* surface reaction MoCl₄(ads) + Si(ads) → MoCl₃(ads) + SiCl(ads) on Mo(321) bearing 5.4 preadsorbed Si per nm², supercell area of 1.11 nm²: RPBE//rev-vdW-DF2 (remark: it may split as it lands) energy barrier measured from the isolated adsorbed reactants 0.20 eV
* CF₂O adsorbate on Pt(111): rev-vdW-DF2 (remark: this method missed its lab check) ΔE_ads (negative for stable adsorption) -0.20 eV, formation energy w.r.t. H₂O(g) + CH₄(g) + HF(g) + H₂(g) 2.56 eV